C₁₆H₈F₆O₆S₂ (#2), at 0.5 GPa; rVV10 (remark: doubtful); harmonic average of the effective mass of holes over crystal directions: 2.658 mₑ
HfTi₄S₁₀ (#164); rev-vdW-DF2; density of electronic states g(E) within roughly 0.4 eV on either side of the Fermi level: 0.226 states/eV per atom
AuSb₃O₆ (#10), at 10 GPa; r2SCAN; harmonic average of the effective mass of holes over crystal directions: 2.147 mₑ
Pb₂Sn₃O₈ (#12); HSE06; calculated band gap E_g: 3.42 eV